Crystal; Symmetry; System; Functional; Result
Al₂AuInP₄; Pmm2; -1.6% [010] uniaxial strain; GFN1-xTB (tight binding); "E_strained − E_unstrained 0.885 meV/atom; uniaxial stress (tension positive) -0.842 GPa"
TaCo₆GeSi; P-6; -; MACE-MPA-0 (machine-learned potential); formation energy from the elements -0.11 eV atom⁻¹